hybrid DFT (HSE06) run on ZnPtO3 (space group R-3) finished: theoretical bandgap energy = 3.31 eV
DD-RSH-CAM with spin-orbit coupling run on Mg8Cd7SnTe4Se12 (space group P1) finished: theoretical bandgap energy = 2.00 eV
HSE06+D3 run on Mg2Ga2Se4S (space group P-3m1) finished: theoretical bandgap energy = 1.77 eV
DD-r2SCANH with spin-orbit coupling run on Cu2ZnSiSe4 (space group I-42m) finished: theoretical bandgap energy = 1.56 eV [measured: Cu2ZnSiSe4 (orthorhombic, wurtzite-derived, Pmn21): band gap 2.2 eV]